First-principles data

Hf1 O5 W1 [Pm] was studied in SevenNet-0 (machine-learned potential) (remark: without LO-TO splitting), where its ω_max(Γ) equals 864 1/cm.